When an O atom (neighbours Ga at 1.88 Å (which has 5 O), Zn at 2.00 Å (4 O), In at 2.12 Å (6 O); 2.57 Å from the defect) at an O vacancy holding two H (charge +1; as two H on metals; the missing O was bonded to 4 Zn; nearest metals Zn at 1.8 Å, Zn at 1.9 Å, Zn at 1.9 Å, Zn at 2.1 Å and Ga at 3.5 Å) in amorphous In-Ga-Zn oxide (In:Ga:Zn = 5:1:6) is calculated with HSE06 on r2SCAN geometries (remark: a learned potential made the glass; the structure isn't a minimum in HSE06; this form is never the stable one in HSE06), the ¹⁷O a$_{iso}$ is -12.9 MHz, the smallest-magnitude ¹⁷O A-tensor principal component is -2.1 MHz, the ¹⁷O hyperfine coupling A$_{yy}$ (intermediate-magnitude principal value) is -2.2 MHz and the principal ¹⁷O hyperfine coupling constant of largest magnitude is -34.3 MHz.
We ran r2SCAN+rVV10 on rev-vdW-DF2 geometries on an ordered monolayer of the thiol C4H10S (R-SH → RS* + ½ H2, R = butyl) on clean Co(0001) (remark: this kind of calculation missed its lab check) and found that its surface density that minimises the energy per adsorbed molecule (3.81, 4.76 and 5.44 compared) is 5.44 molecules/nm².
We ran r2SCAN+rVV10 on t-phase ZrO$_{2}$ (space group P42/nmc) with 12.5 cation% Y and 6.25 cation% W (relaxed lattice parameters and positions (zero stress), one Zr$_{26}$Y$_{4}$W$_{2}$O$_{64}$ SQS, no configurational averaging) (remark: the tetragonal cell is distorted, and is tetragonal only on average) and found that its mean Bader charge on Y atoms is 2.26 e, its mean Bader charge on Zr atoms is 2.70 e, its mean Bader charge on W atoms is 3.12 e and its mean Bader charge on O atoms is -1.33 e.
We ran r2SCAN+rVV10 on rev-vdW-DF2 geometries on an ordered monolayer of the thiol C10H5F17S (R-SH → RS* + ½ H2, R = 1H,1H,2H,2H-perfluorodecyl) on bare Au(111) (2.75 molecules per nm², 1 per cell) (remark: not checked against measurements; without the metal adatoms that real thiolates bind; without the herringbone reconstruction) and found that its energy change per molecule on reaction of the gas with the uncoated surface (negative if energy is released) is -1.57 eV.
When a freestanding (011)-oriented Hf$_{0.5}$Zr$_{0.5}$O$_{2}$ thin film 8 cation layers thick, cut from the ferroelectric orthorhombic Pca2_1 phase (c-axis polarization, alternating hafnium and zirconium planes, H$_{2}$O uptake of 3 per 37 Å² per side) is calculated with one-shot HSE06 on r2SCAN+rVV10 orbitals and geometries (remark: not checked against measurements; includes the effect of the field from its faces' net charge), the slab energy in excess of the bulk crystal and free H$_{2}$O at 0 K, divided by the total area of both surfaces is 0.069 J/m2 and the E − E$_{ref}$ (ref.: bulk monoclinic P21/c with isolated H$_{2}$O at 0 K) is 86.3 meV per cation.
When a surface Al atom (bonded to 6 Ni and 2 Al, and to C and Al of the adsorbate; 0.3 Å above the adsorbate-free surface's top heavy atom) beside intact adsorbed AlEt3 on bare, unpassivated (110) NiAl (surface coverage 1.08 nm⁻²) is calculated with RPBE ΔSCF on r2SCAN+rVV10 geometries (remark: its lab check passed, but had no case like this), the Al 2p3/2 core-level shift with respect to the substrate line is 0.20 eV.
We ran r2SCAN ΔSCF on r2SCAN+rVV10 geometries on an N atom (bonded to 3 C) of gaseous 1-dimethylamino-2-methyl-2-propanol (Hdmamp) (isolated molecule) and found that its vacuum-referenced N 1s core-level binding energy calibrated against one experimental peak is 404.79 eV, its N 1s binding energy shift relative to N bonded to 3 H in gas-phase NH$_{3}$ is -0.73 eV, its N 1s initial-state shift vs. N bound to 3 H in NH$_{3}$(g) is 0.78 eV and its N 1s core-level shift minus its initial-state part, relative to N bonded to 3 H in gas-phase NH$_{3}$ is -1.51 eV.
We ran TASK on O-vacancy defect near the interface of an amorphous SiO$_{2}$ film on amorphous InGaZnO$_{4}$ (model #2) (3.4 Å into the a-InGaZnO$_{4}$ from interface 2) (remark: one site in one model; a metastable level in HSE06; the same calculation in HSE06 missed its lab check) and found that its (+1/0) charge transition level above the VBM of amorphous InGaZnO$_{4}$ is 1.23 eV.
We ran r2SCAN + Kubo-Greenwood on PBEsol geometries on H atoms randomly occupying interstitial sites in Si$_{2}$W (space group I4/mmm) (5.8 defects per 100 lattice sites, static lattice, directionally averaged) (remark: not checked against measurements; over 15% unsure, as the sampled cells differ; the extrapolation to zero broadening is over 20% unsure; the host has few or slow carriers, so it may be off severalfold; functionals differ widely on it) and found that its electrical resistivity in the T → 0 limit is 14.7 uOhm cm and its ρ$_{res}$/c (c = defect concentration) is 2.5 μΩ cm per % of sites.
When pseudomorphic Pd on Ag(100) is calculated with RPBE (remark: the same calculation in r2SCAN+rVV10 missed its lab check on wetting; this method wrongly makes the bulk metal magnetic), the wetting energy per atom for monolayer 1 (relative to unstrained bulk metal, negative if wetting is favorable) is 0.27 eV, the energy change per atom on transferring metal from its unstrained bulk to monolayer 2 is 0.07 eV, the energy change per atom on transferring metal from its unstrained bulk to monolayer 3 is 0.02 eV and the change in surface energy on adding the first monolayer, relative to the bulk metal is 0.49 J/m2.
We ran r2SCAN on a Ga atom (bonded to 5 O; to 4 O without the defect; 3.21 Å from the defect) at an O vacancy holding two H (charge +2; as one H on metal and a hydroxyl; the missing O was bonded to 1 In, 1 Ga and 1 Zn; nearest metals Zn at 1.9 Å, In at 2.1 Å, Ga at 2.7 Å, Zn at 3.4 Å and Zn at 3.4 Å) in amorphous InGaZnO4 of low density (5.53 g/cm³) (remark: such values missed their lab check; a learned potential made the glass) and found that its ⁷¹Ga NMR quadrupolar coupling parameter C_Q is 14.8 MHz and its quadrupolar asymmetry parameter η$_{Q}$ is 0.56.
We ran PBE0-D3(BJ)//ωB97X-D3(BJ) on the H-loss channel forming COF$_{2}$⁻ in DEA to gaseous CHF$_{2}$O (parent molecule: difluoromethoxy radical) (remark: not checked against measurements) and found that its 0 K thermochemical limit for the reaction is 0.18 eV.
When adsorbed Ti(N(CH$_{3}$)$_{2}$) fragment on the Al-terminated (110) facet of Al$_{3}$Ti is calculated with RPBE//rev-vdW-DF2 (remark: the same calculation in rev-vdW-DF2 missed its lab check; the program warned about an electronic state), the formation energy w.r.t. Ti(s) + CH$_{4}$(g) + NH$_{3}$(g) + H$_{2}$(g) is 2.05 eV.
When the reaction MoCl5 → MoCl4* + Cl* at a full inhibitor layer of (dimethylamino)trimethylsilane (bound by SiMe3(NMe2) → SiC5H14N* + ½ H2; 2.0 per nm²) on bare W(110) (1.48 nm² cell, gas at 10 Pa) is calculated with transition-state theory on rev-vdW-DF2//r2SCAN+rVV10 (remark: not checked against measurements; from a constrained structure, not a true saddle; the inhibitors move aside, over an unknown barrier; with estimated vibrations), the log k$_{b}$ (base 10, backward reaction, s⁻¹) at 400 °C is 11.8.
When an F atom (in F4H2MoN; bonded to Mo; accepting an H bond from N; one of 3 alike) of the adsorbed product of the step N-MoF5* + NH3 → N-MoF4(NH2)* + HF (earlier: MoF6 binds at N-H and loses F as HF) on β-Si$_{3}$N$_{4}$(0001) slab terminated by 6.0 NH$_{2}$ and 6.0 NH per square nanometer of surface (surface coverage 0.67 nm⁻²) is calculated with r2SCAN ΔSCF on r2SCAN+rVV10 geometries (remark: its lab check passed, but had no case like this; the product may have lower forms), the F 1s BE (vs. E$_{vac}$ of the adsorbate-free surface, one-point calibration to experiment) is 687.73 eV.
When Li2AuSb (space group F-43m) (r2SCAN structure) is calculated with HSE06 (remark: its Fermi surface is small, so slight doping could change this greatly; the lattice has imaginary phonons at 295 K in one or more functionals), the resistivity–mean free path product, constant-λ approximation is 476 ×10⁻¹⁶ Ω m².
When the Ge$_{P}$ defect in cubic GaP (most favourable atomic arrangement for each defect charge) is calculated with r2SCAN (remark: not checked against measurements), the lowest eigenvalue of the elastic dipole tensor in charge state 0 (positive for lattice expansion) is -1.0 eV, the P$_{2}$ (q = 0), elastic dipole tensor eigenvalue with P$_{1}$ ≤ P$_{2}$ ≤ P$_{3}$ (positive for expansion) is 5.3 eV and the elastic dipole tensor, max. principal value (q = 0, > 0 for expansion) is 5.3 eV.
When the reaction [Fe(H$_{2}$O)$_{6}$]³⁺ + C$_{3}$H$_{4}$N$_{2}$ ⇌ [Fe(C$_{3}$H$_{4}$N$_{2}$)(H$_{2}$O)$_{5}$]³⁺ + H$_{2}$O in aqueous solution (ligand, in any protonation state: imidazole) is calculated with PBE0-D3(BJ)/SMD//B3LYP-D4 with no outer waters (remark: the same calculation in ωB97M-V/SMD missed its lab check; the method's mean absolute error on like measurements is 8.8 log units), the log10 K$_{assoc}$ at T = 25 °C is 6.5.
We ran r2SCAN+rVV10 on wurtzite-structure AlN containing 16.7 at.% beryllium and 16.7 at.% titanium relative to total cations (relaxed lattice parameters and positions (zero stress), one Al$_{32}$Be$_{8}$Ti$_{8}$N$_{48}$ SQS, no configurational averaging) (remark: not checked against measurements) and found that its lattice parameter a is 3.111 Å and its unit-cell parameter c is 4.874 Å.
We ran transition-state theory on rev-vdW-DF2//r2SCAN+rVV10 on the etch step (*O)3Si(OH) + HF(g) + HF(g) → (*O)3SiF + HF(g) + H2O(g) (HF replacing OH, with a second HF as the proton's relay) on α-quartz SiO2(10-10) with 7.6 vicinal silanols per nm² (computational cell spanning 1.31 nm² in the surface plane) (remark: r2SCAN+rVV10 missed its lab check on barriers; the products lie above the transition state) and found that its log₁₀ of the surface reaction rate constant k (s⁻¹) from the adsorbed state at 25 °C is -6.0, its log₁₀ of the surface reaction rate constant k (s⁻¹) from the adsorbed state at 250 °C is 1.7 and its log₁₀ of the surface reaction rate constant k (s⁻¹) from the adsorbed state at 600 °C is 5.8.
We ran r2SCAN+rVV10//rev-vdW-DF2 on F-adsorbed δ-Ni$_{2}$Si(100) (Ni termination, axis order b < a < c) (1.05 nm² of surface per periodic cell) (remark: not checked against measurements; the surface itself rearranges; at best metastable in rev-vdW-DF2; may be far too high, as forms that rebuild the surface were set aside) and found that its average formation energy per adsorbate at a coverage of 13.4 nm⁻², relative to gas-phase F$_{2}$ is -3.38 eV.
We ran HSE06 on r2SCAN geometries on GaN (P63mc) with S on 2.08% of the N sites (9.2×10²⁰ cm⁻³) (periodic array of neutral dopants, at the undoped r2SCAN lattice, no spin-orbit coupling) (remark: this method missed its lab check) and found that its calculated carrier-induced bandgap shift at matched electron density (undoped host, uniform neutralising background) is -0.102 eV, its shift of the absorption edge to higher energy in the dopant-free host with the same number of extra electrons in jellium is 1.250 eV, its optical mass of the pristine host at the same free-electron density with compensating jellium is 0.399 mₑ and its intraband plasma frequency of the pure host at equal electron doping with a homogeneous neutralizing background is 1.78 eV.
We ran r2SCAN-D4//ωB97X-D3(BJ) on the gas-phase dissociative ionization e⁻ + Pt(CO)2(NCMe) → Pt(CO)(NCMe) + CO⁺ + 2 e⁻ (NCMe: acetonitrile) (remark: not checked against measurements) and found that its 0 K thermochemical limit for the reaction is 14.74 eV.
When the F$_{As}$ defect in zincblende AsGa (space group F$\bar{4}$3m) (most favourable atomic arrangement for each defect charge) is calculated with DD-r2SCAN, the P$_{min}$ (q = +2, E$_{F}$ at VBM), lowest principal value of the elastic dipole tensor P$_{ij}$ (P > 0 for expansion) is -1.4 eV, the median eigenvalue of P$_{ij}$ for q = +2 and E$_{F}$ = E$_{v}$ (positive = lattice expansion) is 6.4 eV and the P$_{max}$(q = +2, E$_{F}$ = E$_{VBM}$), largest eigenvalue of the elastic dipole tensor (positive = expansion) is 7.0 eV.
When t-phase Hf$_{0.5}$Zr$_{0.5}$O$_{2}$ (space group P42/nmc) with 3.12 cation% La and 3.12 cation% Ta (relaxed lattice parameters and positions (zero stress), one Hf$_{15}$Zr$_{15}$LaTaO$_{64}$ SQS, no configurational averaging) is calculated with r2SCAN (remark: the same calculation in r2SCAN+rVV10 missed its lab check; the tetragonal cell is distorted, and is tetragonal only on average; functionals disagree widely), the ε$_{r}$^S (static, mean) is 35.7, the lowest eigenvalue of the clamped static dielectric tensor is 18.5, the middle eigenvalue of the static dielectric tensor at fixed strain is 37.9 and the largest principal static dielectric constant at fixed strain is 50.8.
When gaseous FeCp(SiH3)(CO) (name: carbonyl(cyclopentadienyl)(silyl)iron) is calculated with binary-encounter-Bethe (BEB) theory on Hartree-Fock orbitals with an ωB97M-V threshold (remark: not checked against measurements; Hartree-Fock's electronic state may differ from DFT's), the maximum total electron-impact ionization cross section is 19.7 Å² and the electron energy at the ionization cross section maximum is 80 eV.
We ran RPBE//rev-vdW-DF2 on the fragmentation of adsorbed SiF$_{4}$ into adsorbed SiF$_{3}$ and one fluorine adatom on the Si-terminated (112) face of tetragonal MoSi$_{2}$ with silicon predeposited at an areal density of 7.3 atoms/nm² (1.24 nm² of surface per periodic cell) (remark: the search may have missed a lower arrangement of the layer; the reactant is unbound in this method, so this means little) and found that its activation barrier relative to the adsorbed reactant is 0.96 eV.
When SiF4 + AlCl3 → SiClF3 + AlCl2F (gas-phase ligand exchange) is calculated with r2SCAN-D4//ωB97X-D3(BJ) (remark: not checked against measurements; the saddle lies below the separated products), the enthalpy barrier at 298 K with respect to the free reactants on the singlet potential energy surface is 16.1 kJ mol⁻¹.
We ran PBEsol on F_i at the Σ3 (112)[1$\bar{1}$0] STGB in CsCl-type RhAl (one segregated atom for every 0.87 nm² of boundary) (remark: not checked against measurements) and found that its segregation energy at the most stable site, relative to an interstitial site in bulk RhAl (negative = favourable) is -1.62 eV.
We ran r2SCAN-D4/SMD//B3LYP-D4 on the aqueous cleavage of the Si-O bond of SiH3-OH by HF (3 further explicit waters, etchant at 1 mol/L, associative path) (remark: this method missed its lab check) and found that its Gibbs free energy of association of the separated reactants into the reactant complex at 25 °C is 13.2 kJ mol⁻¹, its Gibbs free energy of the first intermediate (adduct) relative to the separated reactants at 25 °C is 44.5 kJ mol⁻¹, its second-intermediate free energy referenced to the free reactants (adduct, 25 °C) is 11.9 kJ mol⁻¹ and its Gibbs free energy change from the separated reactants to the product complex at 25 °C is 10.7 kJ mol⁻¹.
We ran B3LYP-D4/C-PCM on the intermediate in the aqueous cleavage of the Si-H bond of Si(SiH3)(PH2)(OH)-H (a cluster model of silicon with phosphorus) by HF (3 further explicit waters, etchant at 1 mol/L, associative path; at this point: adduct) and found that its distance between the central Si and the leaving H is 1.545 Å, its d(Si–F) of the new bond is 1.804 Å and its angle of the new bond relative to the bond to the leaving group is 175 degrees.
When dissociative ionization of gas-phase HfOCl by electron impact to give HfO⁺ + Cl + 2e⁻ is calculated with B2GP-PLYP-D3(BJ)//ωB97X-D3(BJ) (remark: not checked against measurements), the 0 K thermochemical limit for the reaction is 12.04 eV.